Calculated properties

Crystal & Symmetry & Case & Theory & Remark & Result \\
\hline
C & No. 227 & O$_\text{C}$–N$_\text{C}$ pair, global-minimum configuration found for each charge state & r2SCAN & - & ΔV$_{rel}$ (q = +1, E$_{F}$ = E$_{V}$) 2.1 Å3; relaxation volume of the defect with charge +1, electron chemical potential at the CBM 2.9 Å3; strain derivative of the defect formation energy, dE_f/dε, for biaxial tension in the (001) plane, q = +1, E$_{F}$ at the VBM -104 meV/%; lowest slope of formation energy vs. tensile strain among defect orientations, uniaxial stress along [110], charge +1, Fermi level at the valence band maximum -161 meV/%; upper limit over orientations of the formation energy vs. tensile strain slope, uniaxial stress along [110], charge +1, Fermi energy at the valence band edge 58 meV/% \\
gallium nitride (GaN) & - & N$_\text{i}$–B$_\text{Ga}$ pair, global-minimum configuration found for each charge state & r2SCAN & not checked against measurements & ΔV$_{rel}$ (q = +1, E$_{F}$ = E$_{V}$) 0.1 Å3; relaxation volume of the defect with charge +1, electron chemical potential at the CBM 5.8 Å3; strain derivative of the defect formation energy, dE_f/dε, for biaxial tension in the (001) plane, q = +1, E$_{F}$ at the VBM -93 meV/%; lowest slope of formation energy vs. tensile strain among defect orientations, uniaxial stress along [100], charge +1, Fermi level at the valence band maximum -76 meV/%; upper limit over orientations of the formation energy vs. tensile strain slope, uniaxial stress along [100], charge +1, Fermi energy at the valence band edge 58 meV/% \\
RhSi & P213 & Rh vacancy & r2SCAN & - & Ω$_{rel}$ (supercell size: 128 sites) -3.2 Å3 \\
Si & - & Pt$_\text{Si}$, global-minimum configuration found for each charge state & r2SCAN & - & ΔV$_{rel}$ (q = +1, E$_{F}$ = E$_{V}$) -1.2 Å3; relaxation volume of the defect with charge +1, electron chemical potential at the CBM -4.0 Å3; lowest (most negative or least positive) strain derivative of the formation energy among defect orientations, (001) biaxial tension, charge state +1, Fermi level at the valence band maximum -32 meV/%; biaxial strain coefficient of the defect formation energy ((001) plane, tensile positive), highest value over all orientations, charge state +1, Fermi energy at the valence-band edge 29 meV/%; lowest slope of formation energy vs. tensile strain among defect orientations, uniaxial stress along [110], charge +1, Fermi level at the valence band maximum -59 meV/%; upper limit over orientations of the formation energy vs. tensile strain slope, uniaxial stress along [110], charge +1, Fermi energy at the valence band edge 30 meV/% \\
Ag & No. 225 & F$_\text{i}$ & r2SCAN & - & Ω$_{rel}$ (supercell size: 216 sites) 18.7 Å3; d$_{min}$(defect–Ag) 2.32 angstrom; Bader net charge of the fluorine atom forming the defect -0.77 e \\
baddeleyite-type HfO$_{2}$ & - & Ag$_\text{i}$, global-minimum configuration found for each charge state & DD-r2SCAN & not checked against measurements & ΔV$_{rel}$ (q = +3, E$_{F}$ = E$_{V}$) 11.3 Å3; relaxation volume of the defect with charge +3, electron chemical potential at the CBM 15.1 Å3; strain derivative of the defect formation energy, dE_f/dε, for biaxial tension in the (001) plane, q = +3, E$_{F}$ at the VBM -213 meV/%; strain derivative of the defect formation energy under uniaxial tension along [100], charge state +3, Fermi level at the VBM -35 meV/% \\
Al & Fm-3m & Mg on Al's site & r2SCAN & - & Ω$_{rel}$ (supercell size: 216 sites) 5.6 Å3; d$_{min}$(defect–Al) 2.86 angstrom \\
Zr & No. 194 & H$_\text{i}$, another low-energy configuration, H with 6 neighboring Zr, 2.27 Å from the closest Zr site of the perfect crystal & r2SCAN & rough, from a coarse k-mesh & relaxation volume 1.0 Å3 \\
HfSiO$_{4}$ & No. 141 & V$_\text{O}$–B$_\text{Si}$ pair, global-minimum configuration found for each charge state & HSEsol & not checked against measurements & ΔV$_{rel}$ (q = +2, E$_{F}$ = E$_{V}$) -1.7 Å3; relaxation volume of the defect with charge +2, electron chemical potential at the CBM 5.5 Å3 \\
β-Si$_{3}$N$_{4}$ & No. 176 & Au$_\text{i}$, most stable configuration on the diffusion path & PBEsol & not checked against measurements & ΔV$_{rel}$ (q = -1, E$_{F}$ = E$_{V}$) 4.6 Å3; relaxation volume of the defect with charge -1, electron chemical potential at the CBM 2.5 Å3 \\
Ru & - & V$_\text{Ru}$–Zr$_\text{Ru}$ pair, most stable configuration on the diffusion path & RPBE & a rival form or path lies close; the same calculation in PBEsol missed its lab check & relaxation volume 2.7 Å3 \\
alpha-Al2O3 & R-3c & interstitial C, in the lowest form on its migration path & HSE06 & not checked against measurements & ΔV$_{rel}$ (q = -2, E$_{F}$ = E$_{V}$) 15.1 Å3; relaxation volume of the defect with charge -2, electron chemical potential at the CBM -1.3 Å3 \\
cubic Sc$_{2}$O$_{3}$ & No. 206 & Mg$_\text{Sc}$, global-minimum configuration found for each charge state & HSE06 & not checked against measurements & ΔV$_{rel}$ (q = -1, E$_{F}$ = E$_{V}$) -0.8 Å3; relaxation volume of the defect with charge -1, electron chemical potential at the CBM -2.1 Å3; strain derivative of the defect formation energy, dE_f/dε, for biaxial tension in the (001) plane, q = -1, E$_{F}$ at the VBM 10 meV/%; lowest slope of formation energy vs. tensile strain among defect orientations, uniaxial stress along [110], charge -1, Fermi level at the valence band maximum -1 meV/%; upper limit over orientations of the formation energy vs. tensile strain slope, uniaxial stress along [110], charge -1, Fermi energy at the valence band edge 9 meV/% \\
c-In$_{2}$O$_{3}$ & - & Co$_\text{i}$, most stable configuration on the diffusion path & PBEsol & a rival form or path lies close; not checked against measurements & ΔV$_{rel}$ (q = +2, E$_{F}$ = E$_{V}$) 7.9 Å3; relaxation volume of the defect with charge +2, electron chemical potential at the CBM 18.6 Å3 \\
4H-SiC & - & Al$_\text{C}$, global-minimum configuration found for each charge state & HSE06 & the same atoms are lower as another defect; not checked against measurements & ΔV$_{rel}$ (q = -1, E$_{F}$ = E$_{V}$) 19.7 Å3; relaxation volume of the defect with charge -1, electron chemical potential at the CBM 19.4 Å3; strain derivative of the defect formation energy, dE_f/dε, for biaxial tension in the (001) plane, q = -1, E$_{F}$ at the VBM -469 meV/%; strain derivative of the defect formation energy under uniaxial tension along [100], charge state -1, Fermi level at the VBM -186 meV/% \\
alpha-quartz SiO$_{2}$ & - & Ir$_\text{i}$, global-minimum configuration found for each charge state & DD-r2SCAN & not checked against measurements & ΔV$_{rel}$ (q = +1, E$_{F}$ = E$_{V}$) 22.6 Å3; relaxation volume of the defect with charge +1, electron chemical potential at the CBM 43.3 Å3 \\